Computed values

When Ag2CuSbTe4 (space group I-42m) is calculated with hybrid DFT (HSE06), the computed VBM–CBM gap is 0.00 eV.
When GeIrV (space group F-43m) is calculated with hybrid DFT (HSE06), the computed VBM–CBM gap is 1.26 eV.
When AgF4Y (space group I41md) is calculated with DFT (r2SCAN), the computed VBM–CBM gap is 2.78 eV.
We ran hybrid DFT (HSE06) on mazorite (barium phosphate) and found that its computed VBM–CBM gap is 7.00 eV.
We ran r2SCAN+rVV10 on Se2Ta6Te (space group C2/m) and found that its computed VBM–CBM gap is 0.00 eV.
When AuCo4Ta (space group F-43m) is calculated with hybrid DFT (HSE06), the computed VBM–CBM gap is 0.00 eV.
When C12H12AgK5N2O22S4 (space group P-1) is calculated with hybrid DFT (HSE06), the computed VBM–CBM gap is 2.85 eV.
When I4KLa (space group P2/m) is calculated with hybrid DFT (HSE06), the computed VBM–CBM gap is 3.38 eV.